wurtzite ZnO:Mg with 25% cation substitution and Mg columns running along the c axis, Zn36Mg12O48 cell at zero stress, uniform ferroelectric switching through the h-BN-like structure / r²SCAN+rVV10 / transition-state volume per cation: 22.52 Å³ / transition-state c/a ratio: 1.325 / calculated bandgap energy (at the transition state): 1.88 eV
polar orthorhombic (Pca21) Hf0.5Zr0.5O2 with Sn on 18.8% of the cation sites, stress-free, one quasi-random Hf13Zr13Sn6O64 cell, uniform polarization reversal through the tetragonal structure / r²SCAN+rVV10 / transition-state volume per cation: 33.81 Å³ / calculated bandgap energy (at the transition state): 4.33 eV
monoclinic (P21/c) Hf0.5Zr0.5O2 with Al on 6.25% of the cation sites and Ta on 6.25% of the cation sites, clamped to the polar phase's (001) plane at -2% biaxial strain, in its own lowest orientation, one quasi-random Hf14Zr14Al2Ta2O64 cell / r²SCAN+rVV10 / volume per cation: 33.26 Å³ / σin-plane, mean (+ tensile, − compressive): -7.6 GPa
polar orthorhombic (Pca21) Hf0.5Zr0.5O2 with Y on 6.25% of the cation sites and compensating vacancies on 1.56% of the O sites, (111) film at 0% biaxial strain, one quasi-random Hf15Zr15Y2O63 cell, uniform polarization reversal with oxygen crossing the cation planes, through Pbcm / r²SCAN+rVV10 / transition-state volume per cation: 33.34 Å³ / calculated bandgap energy (at the transition state): 3.89 eV
antipolar orthorhombic (Pbca) Hf0.5Zr0.5O2 with Gd on 12.5% of the cation sites, Ce on 6.25% of the cation sites and compensating vacancies on 3.12% of the O sites, stress-free, one quasi-random Hf13Zr13Gd4Ce2O62 cell / r²SCAN+rVV10 (remark: the antipolar phase is strongly distorted) / volume per cation: 34.56 Å³
Sc/Ta co-doped orthorhombic Pbcn HfO2 with 12.5% Sc and 12.5% Ta on the cation sites, stress-free, Hf24Sc4Ta4O64 SQS supercell, one configuration / r²SCAN+rVV10 / volume per cation: 36.03 Å³
wurtzite-structure Al0.67Sc0.33N with 16.7% of its cation sites occupied by Ga, (0001) film, +2% biaxial strain, one Al24Sc16Ga8N48 SQS, lowest-barrier unconstrained switching path found, 48 f.u. / r²SCAN+rVV10 / transition-state volume per cation: 23.63 Å³ / transition-state c/a ratio: 1.471 / calculated bandgap energy (at the transition state): 2.89 eV
polar orthorhombic (Pca21) HfO2 with Pb on 9.38% of the cation sites and compensating vacancies on 4.69% of the O sites, stress-free, one quasi-random Hf29Pb3O61 cell, lowest unconstrained path found for polarization reversal in 32 formula units / r²SCAN+rVV10 / transition-state volume per cation: 33.46 Å³ / calculated bandgap energy (at the transition state): 3.17 eV
polar orthorhombic (Pca21) HfO2 with Cd on 3.12% of the cation sites and compensating vacancies on 1.56% of the O sites, stress-free, one quasi-random Hf31CdO63 cell / r²SCAN+rVV10 / volume per cation: 33.23 Å³ / d_polar, anion average, referenced to fluorite sites: 0.280 Å
polar o-Hf0.5Zr0.5O2 with 3.12% of the cations replaced by Ca and 1.56% of the O sites left vacant as compensation, (111) film with εxx = εyy = -1% in the film plane, one Zr16Hf15CaO63 SQS supercell, homogeneous reversal, former spacer layers carrying the polarization afterwards and former polar layers acting as spacers / r²SCAN+rVV10 / transition-state volume per cation: 33.53 Å³ / calculated bandgap energy (at the transition state): 4.27 eV
antipolar orthorhombic Pbca HfO2 with cation fractions of 12.5% lutetium and 12.5% tantalum, stress-free, Hf24Lu4Ta4O64 SQS supercell, one configuration / r²SCAN+rVV10 / volume per cation: 32.98 Å³
orthorhombic Pca2_1 HfO2 with Al and Ti on 12.5% and 6.25% of the cation sites and compensating V_O on 3.12% of the O sites, stress-free, Hf26Al4Ti2O62 SQS supercell, one configuration / r²SCAN+rVV10 (remark: the polar phase is strongly distorted) / volume per cation: 32.43 Å³ / d_polar, anion average, referenced to fluorite sites: 0.205 Å
antipolar o-ZrO2 (Pbca) with Ce substituted at 6.25% of the cation sites, in-plane lattice fixed to the polar phase's (001) plane at -3% biaxial strain, most stable orientation of this phase, one Zr30Ce2O64 special quasirandom structure / r²SCAN+rVV10 / volume per cation: 33.71 Å³ / σin-plane, mean (+ tensile, − compressive): -3.6 GPa
polar orthorhombic (Pca21) HfO2 with La on 12.5% of the cation sites and Mo on 6.25% of the cation sites, stress-free, one quasi-random Hf26La4Mo2O64 cell / r²SCAN+rVV10 / volume per cation: 34.82 Å³ / d_polar, anion average, referenced to fluorite sites: 0.252 Å
polar o-ZrO2 co-doped with cation-site La (12.5%) and anion-site F (6.25%), zero stress, one Zr28La4O60F4 SQS supercell, coherent switching path through the t-phase / r²SCAN+rVV10 / transition-state volume per cation: 35.71 Å³ / calculated bandgap energy (at the transition state): 4.48 eV
polar Pca2₁ phase of ZrO2 with 6.25 cat.% Ti, (001) film, +1% biaxial strain, one Zr30Ti2O64 SQS, lowest-barrier unconstrained switching path found, 32 f.u. / r²SCAN+rVV10 / transition-state volume per cation: 34.46 Å³ / calculated bandgap energy (at the transition state): 3.65 eV
polar orthorhombic (Pca21) ZrO2 with Ti on 12.5% of the cation sites, (001) film at -2% biaxial strain, one quasi-random Zr28Ti4O64 cell / r²SCAN+rVV10 / volume per cation: 32.39 Å³ / d_polar, anion average, referenced to fluorite sites: 0.305 Å / σin-plane, mean (+ tensile, − compressive): -8.8 GPa
wurtzite AlN with Sb on 8.33% of the cation sites, stress-free, one quasi-random Al44Sb4N48 cell / r²SCAN+rVV10 / volume per cation: 21.75 Å³ / c-to-a ratio: 1.621 / mean internal coordinate u: 0.3892
t-HfO2:Sm (P42/nmc) with 6.25% Sm on the cation sublattice and 1.56% charge-compensating V_O on the O sublattice, stress-free, Hf30Sm2O63 SQS supercell, one configuration / r²SCAN+rVV10 (remark: the tetragonal cell is distorted, and is tetragonal only on average) / volume per cation: 33.34 Å³
polar o-HfO2 co-doped with cation-site Ta (6.25%) and anion-site N (3.12%), stress-free boundary conditions, one quasirandom Hf30Ta2O62N2 simulation cell, whole-cell polarization switching that swaps polar and spacer layers / r²SCAN+rVV10 / transition-state volume per cation: 35.02 Å³ / calculated bandgap energy (at the transition state): 4.34 eV
polar Pca2₁ phase of ZrO2 with 6.25 cat.% Ge, ε = -2% (biaxial), (111) film, Zr30Ge2O64 SQS supercell, uniform P reversal along the tetragonal-mediated path / r²SCAN+rVV10 / transition-state volume per cation: 33.40 Å³ / calculated bandgap energy (at the transition state): 4.43 eV
polar orthorhombic (Pca21) ZrO2 with Y on 12.5% of the cation sites and compensating vacancies on 3.12% of the O sites, (111) film at +2% biaxial strain, one quasi-random Zr28Y4O62 cell / r²SCAN+rVV10 (remark: the polar phase is strongly distorted; a more distorted form of the stress-free polar phase is lower) / volume per cation: 35.42 Å³ / d_polar, anion average, referenced to fluorite sites: 0.208 Å / σin-plane, mean (+ tensile, − compressive): 5.5 GPa
monoclinic (P21/c) ZrO2 with Mg on 3.12% of the cation sites and compensating vacancies on 1.56% of the O sites, clamped to the polar phase's (001) plane at +3% biaxial strain, in its own lowest orientation, one quasi-random Zr31MgO63 cell / r²SCAN+rVV10 / volume per cation: 35.59 Å³ / σin-plane, mean (+ tensile, − compressive): 3.9 GPa
wurtzite AlN with Be on 12.5% of the cation sites and compensating vacancies on 4.17% of the N sites, stress-free, one quasi-random Al42Be6N46 cell / r²SCAN+rVV10 / volume per cation: 20.41 Å³ / c-to-a ratio: 1.598 / mean internal coordinate u: 0.3835